Computed values

HSE06 predicts that near-interfacial oxygen vacancy in the SiO2/Si(111) system (2.2 Å into the amorphous SiO2 from interface 2, at a site bonded to 2 Si) (remark: one site in one model; the carrier is trapped on other atoms nearby; its rebonding leaves an atom further out short of a bond; this method missed its lab check) has an effective correlation energy U (charge +1) of -1.00 eV.

HISS predicts that V_In near the Al2O3/In0.5Ga0.5As(001) interface (As-terminated In0.5Ga0.5As) (5.4 Å into the In0.5Ga0.5As from interface 2, the lower As-terminated (001) face of In0.5Ga0.5As against Al2O3, at a site bonded to 4 As) (remark: one site in one model; the defect moves or rebonds away from this site; the same calculation in HSE06 missed its lab check) has an effective correlation energy U (charge +2) of -0.10 eV, an effective correlation energy U (charge +1) of 0.44 eV and an effective correlation energy U (charge 0) of -0.31 eV.

r2SCAN gives interstitial O in amorphous In-Ga-Zn oxide (In:Ga:Zn = 10:1:1) (at a site where it rests at charge 0 as a peroxide ion, with O bonded to In at 2.23 Å, In at 2.25 Å, and O bonded to Zn at 1.97 Å, In at 2.26 Å, In at 2.41 Å) (remark: a learned potential made the glass; not checked against measurements, and a related check on crystals missed; a single hole may be bound too weakly; one site in one model) an effective correlation energy U of -0.18 eV.

HISS gives an O vacancy near the interface of monoclinic ZrO2(001) on amorphous SiO2 (3.5 Å into the amorphous SiO2 from interface 2, at a site bonded to 2 Si) (remark: one site in one model; a nearby site is lower; a lower state of another sort isn't counted; includes a wider rearrangement of the stack; the same calculation in HSE06 missed its lab check) an effective correlation energy U (charge +1) of -1.98 eV.

TASK predicts that H_i near the a-SiO2/1L-MoS2 interface (0.4 Å into the monolayer MoS2 from interface 1, bonded to 1 O at charge +1, bonded to 1 S at charge -1) (remark: one site in one model; includes a wider rearrangement of the stack; its depth differs with its charge; the same calculation in HSE06 missed its lab check) has an effective correlation energy U (charge 0) of 0.34 eV.

r2SCAN gives O interstitial near the amorphous HfO2/amorphous In3GaZn2O8 interface (5.4 Å into the amorphous In3GaZn2O8 from interface 2, bonded to 2 O at charge +2, bonded to 2 In + 1 Zn at charge -2) (remark: one site in one model; includes a wider rearrangement of the stack; the defect moves or rebonds away from this site; not converged with the cell's size; its depth differs with its charge; the same calculation in HSE06 missed its lab check) an effective correlation energy U (charge 0) of 0.55 eV and an effective correlation energy U (charge -1) of 0.08 eV.

HSE06 predicts that a missing arsenic atom near the interface of In0.5Ga0.5As coherently grown on InP(001) (9.6 Å into the In0.5Ga0.5As from interface 2, at a site bonded to 2 Ga + 2 In) (remark: one site in one model; this method missed its lab check) has an effective correlation energy U (charge +2) of -0.58 eV and an effective correlation energy U (charge +1) of 1.34 eV.

HISS gives substitutional N on an O site near the amorphous SiO2/amorphous InGaZnO4 interface (0.3 Å into the amorphous SiO2 from interface 1, at a site bonded to 1 In + 1 Si + 1 Zn) (remark: one site in one model; a nearby site is lower; a lower state of another sort isn't counted; includes a wider rearrangement of the stack; not converged with the cell's size; an unsure charge correction; its depth differs with its charge; the same calculation in HSE06 missed its lab check) an effective correlation energy U (charge +4) of -0.74 eV and an effective correlation energy U (charge +3) of 0.80 eV.

HISS predicts that Cu on Ga's site near the interface of amorphous Al2O3 on amorphous InGaZnO4 (0.5 Å into the amorphous InGaZnO4 from interface 2, at a site bonded to 5 O) (remark: one site in one model) has an effective correlation energy U (charge -1) of 2.12 eV.

TASK predicts that interstitial O near the interface of SiO2 on 4H-SiC(11-20) (1.1 Å into the 4H-SiC from interface 2, bonded to 2 Si at charge 0, bonded to 2 Si at charge -2) (remark: one site in one model; its rebonding leaves an atom further out short of a bond; the defect moves or rebonds away from this site; not converged with the cell's size; its depth differs with its charge; the same calculation in HSE06 missed its lab check) has an effective correlation energy U (charge -1) of 0.81 eV.

HISS predicts that O at an interstitial site in a-Ga2O3 (at a site where it rests at charge 0 as a peroxide ion, with O bonded to Ga at 1.97 Å, Ga at 1.98 Å, and O bonded to Ga at 1.94 Å, Ga at 1.95 Å) (remark: a learned potential made the glass; not checked against measurements, and a related check on crystals missed; a single hole may be bound too weakly; one site in one model; includes a lasting rearrangement of the glass) has an effective correlation energy U of -0.98 eV.

r2SCAN gives O interstitial near the amorphous ZrO2/amorphous Al2O3 interface (3.2 Å into the amorphous ZrO2 from interface 2, bonded to 2 O at charge +2, bonded to 3 Zr at charge -2) (remark: one site in one model; the defect moves or rebonds away from this site; its depth differs with its charge; the same calculation in HSE06 missed its lab check) an effective correlation energy U (charge 0) of 0.58 eV and an effective correlation energy U (charge -1) of -0.11 eV.

HSE06 predicts that the Si-site vacancy in the interface region of Al2O3 on a 4H-SiC(0001) substrate (3.3 Å into the 4H-SiC from interface 1, the Si face, (0001), of 4H-SiC against Al2O3, at a site bonded to 4 C) (remark: one site in one model; the defect moves or rebonds away from this site; this method missed its lab check) has an effective correlation energy U (charge +1) of 0.72 eV, an effective correlation energy U (charge 0) of -0.01 eV and an effective correlation energy U (charge -1) of 0.13 eV.

r2SCAN gives N on O's site in amorphous In-Zn oxide (In:Zn = 2:1) (at an O site originally bonded to Zn at 1.94 Å, Zn at 2.03 Å, In at 2.19 Å, In at 2.20 Å) (remark: a learned potential made the glass; not checked against measurements, and a related check on crystals missed; a single hole may be bound too weakly; one site in one model; in a larger cell the conduction band may take its electrons) an effective correlation energy U of 0.01 eV.

HISS predicts that O interstitial near the amorphous La2O3/amorphous SiO2 interface (5.3 Å into the amorphous La2O3 from interface 1, bonded to 3 La + 1 O at charge +2, bonded to 4 La at charge -2) (remark: one site in one model; includes a wider rearrangement of the stack; the same calculation in HSE06 missed its lab check) has an effective correlation energy U (charge 0) of 1.55 eV.

HISS gives a gallium vacancy near the interface of SiO2 with the two polar faces of GaN (6.0 Å into the GaN from interface 1, the Ga face, (0001), of GaN against SiO2, at a site bonded to 4 N) (remark: one site in one model; the defect moves or rebonds away from this site; not converged with the cell's size; an unsure charge correction; the same calculation in HSE06 missed its lab check) an effective correlation energy U (charge +3) of 1.02 eV and an effective correlation energy U (charge +2) of -0.22 eV.

HISS predicts that a near-interface O vacancy in a-SiO2/β-Ga2O3(-201) (6.1 Å into the β-Ga2O3 from interface 2, at a site bonded to 4 Ga) (remark: one site in one model; not converged with the cell's size; an unsure charge correction; the same calculation in HSE06 missed its lab check) has an effective correlation energy U (charge +1) of -0.79 eV.

r2SCAN predicts that a regular N atom (as a self-trapping site) near the interface of SiO2 on Si3N4 (3.1 Å into the amorphous Si3N4 from interface 1, at a site bonded to 3 Si) (remark: one site in one model; the same calculation in HSE06 missed its lab check) has an effective correlation energy U (charge -1) of 0.68 eV.

r2SCAN gives a Si vacancy near the interface of Si2N2O on Si(001) (0.9 Å into the Si from interface 2, at a site bonded to 1 N + 1 O + 2 Si) (remark: one site in one model; the carrier is trapped on other atoms nearby; a broken-symmetry spin state; the same calculation in HSE06 missed its lab check) an effective correlation energy U (charge 0) of 0.70 eV.

HISS gives interstitial O in amorphous InGaZnO4 of low density (5.53 g/cm³) (at a site where it rests at charge 0 as a peroxide ion, with O bonded to Zn at 2.00 Å, Ga at 2.05 Å, In at 2.38 Å, and O bonded to Zn at 1.97 Å, Zn at 2.11 Å) (remark: a learned potential made the glass; not checked against measurements, and a related check on crystals missed; a single hole may be bound too weakly; one site in one model; includes a lasting rearrangement of the glass) an effective correlation energy U of -0.47 eV.

TASK gives substitutional Cu on an Ga site near the amorphous Al2O3/amorphous InGa3Zn2O8 interface (0.4 Å into the amorphous InGa3Zn2O8 from interface 1, at a site bonded to 4 O) (remark: one site in one model; not converged with the cell's size) an effective correlation energy U (charge -1) of 1.48 eV.

r2SCAN predicts that interstitial H near the interface of HfO2/SiO2 on Si(001) (1.4 Å into the amorphous SiO2 from interface 1, the upper (001) face of Si against SiO2, bonded to 2 Si at charge +1, bonded to 1 Si at charge -1) (remark: one site in one model; its rebonding leaves an atom further out short of a bond; its depth differs with its charge; the same calculation in HSE06 missed its lab check) has an effective correlation energy U (charge 0) of 0.35 eV.

DD-PBE0 predicts that interstitial O in amorphous In-Ga-Zn oxide (In:Ga:Zn = 1:2:1) (at a site where it rests at charge 0 as a peroxide ion, with O bonded to Ga at 1.93 Å, Zn at 1.99 Å, and O bonded to Ga at 1.84 Å) (remark: a learned potential made the glass; not checked against measurements, and a related check on crystals missed; a single hole may be bound too weakly; one site in one model) has an effective correlation energy U of -0.74 eV.

HSE06 gives O interstitial near the amorphous HfO2/amorphous In2O3 interface (2.3 Å into the amorphous In2O3 from interface 2, bonded to 1 In + 1 O at charge +2, bonded to 3 In at charge -2) (remark: one site in one model; not converged with the cell's size; this method missed its lab check) an effective correlation energy U (charge +1) of 0.35 eV.